{"compound": "a-SiO2 with an OH site density of 4.1 sites/nm²", "system": "reaction CCTBA → Co2(CO)5(C6H10)* + CO (CCTBA = dicobalt hexacarbonyl tert-butylacetylene), lateral cell area 1.45 nm², under 10 Pa of gas", "method": "transition-state theory on rev-vdW-DF2//r²SCAN+rVV10", "remark": "not checked against measurements; one patch of a glass that a learned potential made; the slab has a lower form", "−kB d ln k_des/d(1/T) of the gaseous product at 250 °C [eV]": 0.12, "lg(k_des/s⁻¹) for gaseous product desorption, T = 250 °C": 12.8}
{"compound": "amorphous Si3N4 with 4.3 NH2 and 4.3 NH per nm²", "system": "reaction [C2H4S2]H* + HfCl4 → [C2H4S2]HfCl3* + HCl at a full inhibitor layer of 1,2-ethanedithiol (bound by ethanedithiol + NH2* → C2H5S2* + NH3; 3.4 per nm²), less one molecule per cell,, 1.16 nm² cell, gas at 10 Pa", "method": "transition-state theory on optB88-vdW//r²SCAN+rVV10", "remark": "not checked against measurements; its edge-sharing tetrahedra may be unusually reactive; one patch of a glass that a learned potential made; the reference layer relaxed to a lower form; the slab has a lower form; with estimated vibrations", "−kB d ln k_des/d(1/T) of the gaseous product at 250 °C [eV]": 0.51, "lg(k_des/s⁻¹) for gaseous product desorption, T = 250 °C": 10.9}